| Compound | Symmetry | Functional | Screening wave vector [Å⁻¹] |
|---|---|---|---|
| SrLaZrTaO4N2 | P21 | a fit to the RPA's screening (on r2SCAN's bands) | 1.41 |
| zinc tin telluride (ZnSn4Te5) | P3m1 | a fit to the RPA's screening (on r2SCAN's bands) | 1.15 |
| BaSiBr | I-4 | a fit to the RPA's screening (on r2SCAN's bands) | 1.10 |
| GeS | Cmc2_1 | a fit to the RPA's screening (on r2SCAN's bands) | 1.25 |
| WHgAsPSe2 | P3m1 | a fit to the RPA's screening (on r2SCAN's bands) | 1.27 |
| GaBeAsTe | Pmn2_1 | a fit to the RPA's screening (on r2SCAN's bands) | 1.19 |
| magnesium tin phosphide (MgSnP2) | P-4m2 | a fit to the RPA's screening (on r2SCAN's bands) | 1.17 |
| zinc-blende ZnS | F-43m | a fit to the RPA's screening (on r2SCAN's bands) | 1.28 |
| zinc indium tin nitride (ZnIn2SnN4) | Pmn2_1 | a fit to the RPA's screening (on r2SCAN's bands) | 1.32 |
| monoclinic LiVO3 | C2/c | a fit to the RPA's screening (on r2SCAN's bands) | 1.34 |
| CdSn4Te5 | P3m1 | a fit to the RPA's screening (on r2SCAN's bands) | 1.14 |
| In5Ge5Si5AsP4 | Pmn2_1 | a fit to the RPA's screening (on r2SCAN's bands) | 1.19 |